Computed values

cubic K₄SnS₄ (P4̄3m), (001)-plane biaxial strain: +0.75%
functional: PET-MAD-S 1.6 (machine-learned potential)
energy relative to the unstrained cell: 0.492 meV/atom
mean in-plane stress, positive in tension: 0.331 GPa

rhombohedral Ge₉Si (R3m), [11̄00]–[0001] shear strain: +2.25%
functional: GFN1-xTB (tight binding)
remark: doubtful: the gap is so narrow that the bands may be crossed or inverted
calculated band gap: 0.07 eV

HfWCN (Pmn21)
functional: PET-MAD-S 1.6 (machine-learned potential)
bulk modulus: 289 GPa

triclinic SiGeO₄ (P1)
functional: DFT-PBEsol
remark: doubtful
energy relative to the P21 order: -18.35 meV/atom

trigonal Sc₂InN₃ (P3̄m1), under uniaxial strain of -2% in the [0001] direction
functional: DFT (LDA)
calculated band gap: 1.01 eV

rutile TiO₂ (P4₂/mnm), under uniaxial strain of +1% in the [100] direction
functional: DFT-PBEsol
lattice constant c: 2.939 Å
density: 4.261 g/cm³
mean distance to the nearest neighbour: 1.944 Å
shortest distance from O to its first shell of neighbours: 1.944 Å
longest distance from O to its first shell of neighbours: 1.982 Å
mean transverse strain: -0.386 %
expt.: unstrained TiO2 (rutile, P42/mnm): a = 4.594, c = 2.958 Å (298 K), density = 4.17 g/cm³

hexagonal BaSrZr₂Te₆ (P6̄m2)
functional: PBE+rVV10L
density of states within about 0.2 eV of the Fermi level: 0.422 states/eV per atom

Mg2GaAl3O8 (Cm), +1.2% uniaxial strain along [010]
functional: DFT (LDA)
calculated band gap: 3.36 eV

rhombohedral PbZnTe₂ (R3m), in the HgZnTe₂ lattice
functional: DFT-PBEsol
mean distance to the nearest neighbour: 2.706 Å
mean distance from the Pb site to its 4 nearest neighbours: 3.025 Å

rhombohedral LiNb₂AgO₆ (R32), under uniaxial strain of +2% in the [0001] direction
functional: HSE06@PBE
calculated band gap: 3.29 eV

monoclinic GeSi₅N₈ (Pm), ε = +3% along [010], all other strain components zero
functional: DFT-PBE
calculated smallest direct gap: 3.759 eV

W2Nb3 (Fmmm), -1% biaxial strain in the (001) plane
functional: MACE-MPA-0 (machine-learned potential)
energy relative to the unstrained cell: 3.799 meV/atom
mean in-plane stress, positive in tension: -3.628 GPa

orthorhombic MnFePtNi (Cmmm)
functional: LDA (VWN)
density of states within about 0.2 eV of the Fermi level: 1.594 states/eV per atom
spin polarisation near the Fermi level: 11.68 %
largest spin moment on one atom: 2.605 μB

monoclinic CdHg₂S₃ (Cm), (100)-plane biaxial strain: -2%
functional: DFT-PBE
calculated band gap: 0.00 eV

cubic InGaSb₂ (F4̄3m)
functional: DFT (LDA)
formation energy: -0.11 eV/atom

monoclinic HfO₂, [001]–[010] shear strain: +1.8%
functional: DFT-PBE
mean electron effective mass: 1.45 m_e